Simulation summary

- CuCPS in #160, R3m ordering, 55% unlike pairs: GGA-PBEsol relative energy vs. the R3m ordering with 40% heteroatomic pairs -34.41 meV per atom
- Ga2AlB2As5 in R3m, R3m order with 10% unlike pairs: HSE relative energy vs. the R3m ordering with 40% heteroatomic pairs 1.363 meV per atom